Simulation summary

r2SCAN gives one Cl atom captured by the N monovacancy in tetragonal dititanium nitride (P4_2/mnm) (remark: not checked against measurements; the lowest interstitial has a host atom off its site, which may take a high barrier to reach; in the undisturbed crystal it would dissolve less, bind to vacancies more strongly and perhaps move faster) a base-10 logarithm of the number of vacancies per host atom needed to bind half of the chlorine atoms at 100 °C of -25.4, a base-10 logarithm of the number of vacancies per host atom needed to bind half of the chlorine atoms at 400 °C of -13.9 and a base-10 logarithm of the number of vacancies per host atom needed to bind half of the chlorine atoms at 800 °C of -8.5.